Simulation summary

With r2SCAN, we obtain for the hcp Ru(0001) / Mo-terminated A15 Mo3Si(001) junction (listed from the bottom up, matched at 15:4 surface cells, strained by up to 1.1%, each crystal's close-packed rows turned from the last one's by 14°) (remark: an idealized interface; the two crystals' first layers interlock) an interlayer spacing (between the lower Ru and the upper Mo3Si) of 0.19 Å.